According to r2SCAN+rVV10 on rescaled PBEsol geometries, the (401) surface of Pt (platinum) [#225] (unreconstructed, vicinal to (100)) (remark: not checked against measurements) has a surface formation energy of 2.45 J m-2. Measurements on Pt (Fm-3m) find a mean surface energy of 2.28 J/m² (polycrystal).

According to binary-encounter-Bethe (BEB) theory on G0W0 levels//ωB97X-D3(BJ), gaseous TeOCl (name: chlorooxotellurium) (remark: not checked against measurements) has a rate coefficient for ionization by electron impact (Maxwell–Boltzmann distribution, k_BT_e = 2 eV) of 2.6e-16 m³/s, a rate coefficient for ionization by electron impact (Maxwell–Boltzmann distribution, k_BT_e = 3 eV) of 2.1e-15 m³/s, a rate coefficient for ionization by electron impact (Maxwell–Boltzmann distribution, k_BT_e = 5 eV) of 1.4e-14 m³/s and a rate coefficient for ionization by electron impact (Maxwell–Boltzmann distribution, k_BT_e = 10 eV) of 7e-14 m³/s.